1. monoclinic hafnium oxide in P2_1/c, No. 14, (H_i–C_O) defect complex, charge 0, spin 1/2, on the O site with 3 Hf at a mean 2.08 Å, about C1 symmetry, nucleus: H with 1 C at 1.10 Å and 1 Hf at 2.24 Å, part of the defect, 1.1 Å from the atom with the most spin: r2SCAN on HSE06 geometries (remark: this charge is never the stable one) isotropic ¹H HFCC a_iso -38.4 MHz, electron–nuclear dipolar coupling A_dip of ¹H (A∥ = A_iso + 2A_dip) -16.4 MHz, Voronoi spin population of the atom 0.060 electrons